First-principles data

With r2SCAN with HSE06's shift, we obtain for amorphous Te$_{41}$Ge$_{31}$Ga$_{28}$ (remark: a learned potential made the glass; this method failed a lab check: Tauc gap, between like materials) a calculated optical band gap E$_{g}$ from the Tauc plot of 0.732 eV.
With r2SCAN with HSE06's shift, we obtain for amorphous TiO$_{2}$–Ta$_{2}$O$_{5}$–GeO$_{2}$ (75.3 mol% TiO$_{2}$, 12.4 mol% Ta$_{2}$O$_{5}$, 12.4 mol% GeO$_{2}$) (remark: a learned potential made the glass) a calculated optical band gap E$_{g}$ from the Tauc plot of 4.19 eV and a refractive index (633 nm) of 2.274.
With r2SCAN with HSE06's shift, we obtain for amorphous Ta42Ti27Zr21Hf10 oxide (remark: a learned potential made the glass) a calculated optical band gap E$_{g}$ from the Tauc plot of 4.41 eV and a refractive index (633 nm) of 2.202.
Calculations on amorphous Se$_{61}$S$_{21}$Ge$_{12}$Si$_{6}$ with DFT-r2SCAN (remark: a learned potential made the glass) yield a static dielectric constant ε$_{0}$ of 6.59.
With a learned potential, we obtain for amorphous As40S38.4Se21.6 a specific mass of 3.460 g/cm3, a number density of 35.11 atoms/nm³ and a ⟨CN⟩ of 2.404.
With r2SCAN with HSE06's shift, we obtain for amorphous Ge$_{40}$Te$_{31}$Ga$_{16}$S$_{13}$ (remark: a learned potential made the glass) a refractive index (1550 nm) of 4.108.
Calculations on amorphous GeO$_{2}$-SiO$_{2}$-HfO$_{2}$ (molar ratio 52:30:18) with DFT-r2SCAN (remark: a learned potential made the glass) yield a static dielectric constant ε$_{0}$ of 5.72.
Calculations on amorphous Hf$_{0.44}$La$_{0.3}$Zr$_{0.26}$O$_{0.74}$N$_{0.74}$ with r2SCAN+rVV10 (remark: a learned potential made the glass) yield a gravimetric density of 7.569 g/cm3, a Young's modulus of 124 GPa, an average cation CN of 5.81, an average bond length of 2.265 Å and a formation energy per atom of -2.67 eV/atom.
Calculations on amorphous SiO$_{2}$–Y$_{2}$O$_{3}$ (81 mol% SiO$_{2}$, 19 mol% Y$_{2}$O$_{3}$) with r2SCAN with HSE06's shift (remark: a learned potential made the glass) yield a calculated optical band gap E$_{g}$ from the Tauc plot of 6.55 eV and a refractive index (633 nm) of 1.659.
Calculations on amorphous Ge$_{20}$Se$_{80}$ with a learned potential yield a specific mass of 3.975 g/cm3, a number density of 30.81 atoms/nm³ and a ⟨CN⟩ of 2.403.
With r2SCAN with HSE06's shift, we obtain for amorphous PbO–Bi$_{2}$O$_{3}$–SiO$_{2}$ (59.2 mol% PbO, 18.3 mol% Bi$_{2}$O$_{3}$, 22.5 mol% SiO$_{2}$) (remark: a learned potential made the glass) a calculated optical band gap E$_{g}$ from the Tauc plot of 3.07 eV and a refractive index (633 nm) of 2.243.
Calculations on amorphous Sn63Zn26In11 oxide with DFT-r2SCAN (remark: a learned potential made the glass) yield a static dielectric constant ε$_{0}$ of 15.2.
With DFT-r2SCAN, we obtain for amorphous ZrO$_{2}$-La$_{2}$O$_{3}$-HfO$_{2}$ (molar ratio 84.5:7:8.6) (remark: a learned potential made the glass) a static dielectric constant ε$_{0}$ of 22.3.
Calculations on amorphous La$_{2}$O$_{3}$-Al$_{2}$O$_{3}$ (molar ratio 86:14) with r2SCAN with HSE06's shift (remark: a learned potential made the glass) yield a calculated optical band gap E$_{g}$ from the Tauc plot of 4.98 eV and a refractive index (633 nm) of 2.048.
With r2SCAN+rVV10, we obtain for amorphous Al$_{2}$O$_{3}$–Y$_{2}$O$_{3}$–SiO$_{2}$ (56.1 mol% Al$_{2}$O$_{3}$, 30.8 mol% Y$_{2}$O$_{3}$, 13.1 mol% SiO$_{2}$) (remark: a learned potential made the glass) a gravimetric density of 3.850 g/cm3, a Young's modulus of 128 GPa, an average cation CN of 5.12, an average bond length of 1.997 Å and a formation energy per atom of -3.43 eV/atom.
Calculations on amorphous ZrO$_{2}$–GeO$_{2}$–PbO (66 mol% ZrO$_{2}$, 25 mol% GeO$_{2}$, 9 mol% PbO) with r2SCAN with HSE06's shift (remark: a learned potential made the glass) yield a calculated optical band gap E$_{g}$ from the Tauc plot of 4.63 eV and a refractive index (633 nm) of 2.104.
Calculations on amorphous SnO$_{2}$–SiO$_{2}$–ZnO (62 mol% SnO$_{2}$, 26 mol% SiO$_{2}$, 12 mol% ZnO) with r2SCAN+rVV10 (remark: a learned potential made the glass) yield a gravimetric density of 5.268 g/cm3, a Young's modulus of 89.8 GPa, an average cation CN of 5.12, an average bond length of 1.966 Å and a formation energy per atom of -2.01 eV/atom.
With r2SCAN+rVV10, we obtain for amorphous ZnO–SiO$_{2}$–In$_{2}$O$_{3}$ (48 mol% ZnO, 35.1 mol% SiO$_{2}$, 17 mol% In$_{2}$O$_{3}$) (remark: a learned potential made the glass) a gravimetric density of 4.937 g/cm3, a Young's modulus of 92.2 GPa, an average cation CN of 4.58, an average bond length of 1.958 Å and a formation energy per atom of -2.13 eV/atom.
With DFT-r2SCAN, we obtain for amorphous Se$_{88}$Si$_{12}$ (remark: a learned potential made the glass) a static dielectric constant ε$_{0}$ of 6.95.
With r2SCAN with HSE06's shift, we obtain for amorphous ZnO–Ga$_{2}$O$_{3}$–MgO (65.9 mol% ZnO, 13.6 mol% Ga$_{2}$O$_{3}$, 20.5 mol% MgO) (remark: a learned potential made the glass) a refractive index (633 nm) of 1.946.
Calculations on amorphous C$_{69}$H$_{13}$Si$_{11}$O$_{7}$ (density 2.649 g/cm³) with r2SCAN with HSE06's shift (remark: a learned potential made the glass; this method failed a lab check: refractive index) yield a refractive index (633 nm) of 3.116.
Calculations on amorphous Al$_{2}$O$_{3}$–CaO–SiO$_{2}$–B$_{2}$O$_{3}$ (20.7 mol% Al$_{2}$O$_{3}$, 33.3 mol% CaO, 33.3 mol% SiO$_{2}$, 12.7 mol% B$_{2}$O$_{3}$) with r2SCAN with HSE06's shift (remark: a learned potential made the glass) yield a calculated optical band gap E$_{g}$ from the Tauc plot of 6.34 eV and a refractive index (633 nm) of 1.608.
With DFT-r2SCAN, we obtain for amorphous Ni78Hf22 (remark: a learned potential made the glass) a gravimetric density of 11.17 g/cm3, a CN_avg of 12.0, an average bond length of 2.597 Å and a formation energy per atom of -0.281 eV/atom.
With r2SCAN with HSE06's shift, we obtain for amorphous Si87Sr13 oxynitride with 67% N (remark: a learned potential made the glass) a calculated optical band gap E$_{g}$ from the Tauc plot of 4.45 eV and a refractive index (633 nm) of 1.868.